rhombohedral bismuth telluride [#166], P interstitial by r2SCAN+rVV10 => P–Te nearest-neighbour bond length for charge +3 2.58 Å, P–Te nearest-neighbour bond length for charge -1 2.42 Å
Mg3CdTe4 [#215], P-for-Mg substitution, ordered alloy by DD-RSH-CAM => P–Te nearest-neighbour bond length for charge 0 2.70 Å, off-centre displacement of the P atom at charge 0 0.57 Å, P–Te nearest-neighbour bond length for charge -1 2.64 Å, off-centre displacement of the P atom at charge -1 1.06 Å, P–Te nearest-neighbour bond length for charge -2 2.49 Å, off-centre displacement of the P atom at charge -2 2.32 Å